{"compound": "PdAlSn", "space_group": "No. 216", "method": "HSE06", "remark": "doubtful: it includes the strain energy of another functional's geometry", "PdAl2–PdSn2 mixing energy (Fm-3m endmembers as reference) [meV per atom]": -8.692}
{"compound": "Pd2Al3Sn", "space_group": "No. 224", "method": "r²SCAN", "remark": "doubtful", "PdAl2–PdSn2 mixing energy (Fm-3m endmembers as reference) [meV per atom]": 13.11}